Computed values

According to r²SCAN, Ca2Rh4InAs3 in P-4m2, No. 115 has a mean Bader charge (Ca) of 1.43 e, a mean Bader charge (Rh) of -0.59 e, a mean Bader charge (In) of 0.56 e and a mean Bader charge (As) of -0.35 e. According to r²SCAN, scheelite-type YAsO4 has an electron mass (in the ab plane) of 0.51 m_e and an electron mass (along c) of 0.59 m_e. At the r²SCAN level, Y5Ag4Zn in P4/mmm shows a formation energy of -0.34 eV per atom. At the r²SCAN level, orthorhombic YbAlO3 shows a log moment slope with log volume of 0.01 and a hydrostatic bulk modulus of 217 GPa. According to r2SCAN+rVV10, BaIn2Bi2 in P63/mmc, No. 194 has a wavelength (dip in reflectance) of 400 nm and a reflectance (dip in reflectance) of 50 %. At the r²SCAN level, Ta10Nb3 in P-1, No. 2 shows a volume of 18.0 Å³ per atom. According to r2SCAN+U, Ni15Te12O34Cl10 in P-1, No. 2 has a Curie Weiss temperature of -31 K. According to r²SCAN, YIr2Al2 in I4/mmm has an interband ε2 (0.5 eV) of 45, an interband ε2 (0.75 eV) of 34, an interband ε2 (1 eV) of 32, an interband ε2 (1.25 eV) of 28, an interband ε2 (1.5 eV) of 24 and an interband ε2 (2 eV) of 19. At the r²SCAN level, Nb3RhC in Cmcm, No. 63 shows an electrons per atom (filled shells, Nb 4d) of 4.0, a band centre from the Fermi level (filled shells, Nb 4d) of -2.82 eV, an electrons per atom (filled shells, Rh 4d) of 8.2, a band centre from the Fermi level (filled shells, Rh 4d) of -3.31 eV, an electrons per atom (filled shells, C 2p) of 3.2 and a band centre from the Fermi level (filled shells, C 2p) of -4.43 eV. According to r2SCAN+U, ScInCrF6 in C2, No. 5 has a mean Bader basin volume (Sc) of 8.3 Å³, a mean Bader basin volume (In) of 31.4 Å³, a mean Bader basin volume (Cr) of 11.5 Å³ and a mean Bader basin volume (F) of 17.0 Å³. According to r²SCAN, MgNbZn6 in P4/mmm, No. 123 has a wavelength (dip in reflectance) of 520 nm and a reflectance (dip in reflectance) of 55 %. At the r2SCAN+U shifted to the HSE06 gap level, BiMg30CoO32 in P4/mmm, No. 123 shows a refractive index at long wavelengths of 1.79, an electronic permittivity of 3.20, a refractive index at 589 nm of 1.82, a birefringence at long wavelengths of 0.002, a birefringence at 589 nm of 0.003 and an onset of direct absorption at 1 per μm of 3.88 eV.